{"formula": "(110) CsCl-type RbBr surface", "sg": "Pm-3m, #221", "case": "14.4 Å slab", "xc": "PBE", "electron affinity [eV]": 1.2}